Computed values

crystal  space group  case  method  result
Ba<sub>2</sub>YFeO<sub>6</sub>  Fm-3m  -  r2SCAN+U  crystallographic density D<sub>x</sub> 6.21 g/cc; ΔE vs. competing phases 8 meV/atom
MnP-type PdGe  Pnma  (101) surface  r2SCAN+rVV10  work function Φ 4.9 eV
TiSi<sub>2</sub>N<sub>4</sub>  P-3m1  -  r2SCAN+rVV10  theoretical minimum direct band gap 1.90 eV
SrSbF<sub>5</sub>  Pbcm  -  DD-RSH-CAM with spin-orbit coupling  theoretical band-gap energy 8.4 eV
Hf<sub>2</sub>Tl  P4/nmm  (001) facet  r2SCAN+rVV10  γ<sub>surf</sub> 0.7 J/m^2
beta-BaCu<sub>4</sub>S<sub>3</sub>  -  -  r²SCAN  crystallographic density D<sub>x</sub> 5.57 g/cc; ΔE vs. competing phases 52 meV/atom; cohesive energy of the solid 4.05 eV per atom
ScNi<sub>3</sub>  R-3m  -  r²SCAN  theoretical band-gap energy 0.0 eV
Li<sub>6</sub>SnGe<sub>2</sub>O<sub>9</sub>  Cmc2<sub>1</sub>  -  r²SCAN  V/N 11 Å³ per atom